Calculated properties

Rh (rhodium metal) (space group Fm-3m), (111) cleavage through a layer of substitutional V on Rh sites, 4.0 V per nm² or 1 per 4 primitive cells of the plane, neutral cell, cut between atomic planes 2.19 Å apart
functional: r²SCAN+rVV10 on r²SCAN geometries
remark: the same calculation in r2SCAN missed its lab check; r2SCAN probably overstates the clean faces' magnetism
change in the relaxed work of separation per V atom (its segregation energy from the crystal to the new surface, negative if it embrittles): 0.38 eV
relative change in the relaxed work of separation (from the pure crystal's): 4.6 %